Formula, Space group, Functional, Result
La3Co, Cmcm, r2SCAN meta-GGA, mass density 6.45 g/cm^3
InGa2Sn, #59, r2SCAN meta-GGA, first-neighbor distance r(Ga–Ga) 2.67 Å; nearest-neighbour Ga–Sn distance 2.85 Å; nearest-neighbour In–Ga distance 2.91 Å
Ba6ZnRu2O12, #12, r2SCAN meta-GGA, mean atoms-in-molecules (AIM) basin volume for Ba 23.2 Å^3; mean atoms-in-molecules (AIM) basin volume for Zn 8.8 Å^3; mean atoms-in-molecules (AIM) basin volume for Ru 9.7 Å^3; mean atoms-in-molecules (AIM) basin volume for O 13.4 Å^3
AuAsSe, #8, r²SCAN+rVV10, formation energy -0.06 eV per atom
ZnGeF6 (zinc hexafluorogermanate), #163, r2SCAN meta-GGA, mean Bader charge on zinc atoms 1.58 e; mean Bader charge on germanium atoms 2.82 e; mean Bader charge on fluorine atoms -0.73 e
Y6Ir5, #71, r2SCAN meta-GGA, elastic tensor component C11 181 GPa; elastic tensor component C12 81.7 GPa; elastic tensor component C13 90.6 GPa; elastic tensor component C22 196 GPa; elastic tensor component C23 75.2 GPa; elastic tensor component C33 180 GPa
La6CoIr2Au, #146, r2SCAN meta-GGA, ρλ along the worst axis 36.3 ×10⁻¹⁶ Ω m²
Na4TcO5, #2, r²SCAN shifted to the HSE06 gap, refractive index n for 589 nm light polarised at 18° to the c axis 1.75; index of refraction at 589 nm for light polarized almost perpendicular to the ac-plane 2.25; refractive index for 589 nm light polarised at an angle of 10° to the a-axis 3.15